Simulation summary

According to r2SCAN, orthorhombic manganese diboride in #62 has a density of 5.69 g/cm³, an energy above competing phases of 179 meV/atom, a cohesive energy of 5.36 eV/atom and a states at Fermi level of 0.13 per eV per atom. Experiment gives MnB2 (P6/mmm) a density of 5.3 g/cm³. According to r²SCAN+rVV10, TeSe in P1 has a density of 5.69 g/cm³, an energy above competing phases of 2 meV/atom and a cohesive energy of 2.62 eV/atom. At the r²SCAN+rVV10 level, monoclinic C₆O₁₁S in #4 shows a density of 1.72 g/cm³, an energy above competing phases of 35 meV/atom and a cohesive energy of 5.72 eV/atom. According to r2SCAN, LaPaNi2Si2 in P-3m1 has a density of 7.89 g/cm³, an energy above competing phases of -7 meV/atom, a cohesive energy of 5.57 eV/atom and a states at Fermi level of 0.34 per eV per atom. At the r2SCAN level, trigonal Ru₂BaO₆ in #162 shows a density of 5.38 g/cm³, an energy above competing phases of -34 meV/atom and a cohesive energy of 5.19 eV/atom. At the r2SCAN level, WMo3N4 in Cmc21 shows a density of 10.84 g/cm³, a cohesive energy of 5.97 eV/atom and a states at Fermi level of 0.314 per eV per atom. At the r²SCAN+rVV10 level, rhombohedral ThZnN₂ in #166 shows a density of 9.27 g/cm³, an energy above competing phases of 59 meV/atom and a cohesive energy of 5.49 eV/atom. At the r2SCAN level, ZnUO4 in P2/c shows a density of 8.41 g/cm³, an energy above competing phases of 36 meV/atom and a cohesive energy of 5.72 eV/atom. According to r²SCAN0, monoclinic SnMg₁₅CaSi₇O₃₂ in #8 has a density of 3.76 g/cm³ and an energy above competing phases of 112 meV/atom. According to r2SCAN, NiPt in P-3m1 has a density of 15.75 g/cm³, an energy above competing phases of 143 meV/atom, a cohesive energy of 5.16 eV/atom and a states at Fermi level of 0.67 per eV per atom. According to r²SCAN+rVV10, Cs4Ga3BTe8 in Cc has a density of 4.93 g/cm³, an energy above competing phases of 55 meV/atom and a cohesive energy of 3.17 eV/atom. According to r2SCAN, cubic Bi₄Cu₃La₃ in #220 has a density of 9.36 g/cm³ and a cohesive energy of 4.02 eV/atom. According to r2SCAN, Sm6Ni16Si7 in Fm-3m has a density of 8.23 g/cm³, an energy above competing phases of 70 meV/atom and a states at Fermi level of 0.70 per eV per atom. According to r2SCAN, TiAu in P4/nmm has a density of 11.97 g/cm³, an energy above competing phases of 64 meV/atom, a cohesive energy of 4.47 eV/atom and a states at Fermi level of 0.70 per eV per atom. At the r2SCAN level, orthorhombic Zr₃Ge₂AsSeS₂ in #59 shows a density of 6.36 g/cm³, an energy above competing phases of 43 meV/atom, a cohesive energy of 5.26 eV/atom and a states at Fermi level of 0.27 per eV per atom. At the r2SCAN level, tetragonal Ir₁₁Ti₂LiCsSb₂ in #123 shows a density of 14.06 g/cm³, an energy above competing phases of 76 meV/atom, a cohesive energy of 6.05 eV/atom and a states at Fermi level of 0.65 per eV per atom.